First-principles data

We ran rev-vdW-DF2//r2SCAN+rVV10 on the reaction [C4H10O3P]* + Ru(PhEt)(Et-chd) → [C4H10O3P]Ru(PhEt)* + Et-chd (Ru(PhEt)(Et-chd) = (1-ethyl-1,4-cyclohexadiene)(ethylbenzene)ruthenium) at a full inhibitor layer of butylphosphonic acid (bound by BuPO3H2 + OH* → PC4H10O3* + H2O; 3.4 per nm²), less one molecule per cell, on amorphous SiO₂ with 4.1 OH/nm² (surface cell area 1.45 nm²) (remark: not checked against measurements; from a constrained structure, not a true saddle; one patch of a glass that a learned potential made; the constraint may raise the top; the products lie above the transition state; the slab has a lower form) and found that its transition-state energy relative to the separated reactants is 1.71 eV.